| formula | symmetry | system | functional | remark | isotropic HFCC of ²⁹Si [MHz] | ²⁹Si anisotropic hyperfine parameter b (with A∥ = a + 2b) [MHz] |
|---|---|---|---|---|---|---|
| diamond cubic Si | Fd-3m, #227 | interstitial Nb atom, charge +1, spin 1, about C3v symmetry, nucleus: Si with 4 Si at 2.35 to 2.36 Å, 5.95 Å from the atom with the most spin, mean of 6 alike | DD-PBE0 on HSE06 geometries | sensitive to the k-mesh; the isotropic part lacks core polarization | -3.75 | -0.59 |